First-principles data

Crystal & Theory & Insertion activation energy ΔE‡ [kJ mol⁻¹] & Energy of reaction [kJ mol⁻¹] \\
\hline
H$_{3}$Si–PH$_{2}$ bond insertion by SnHCl & CCSD(T) at the basis limit & 84.17 & -76.14 \\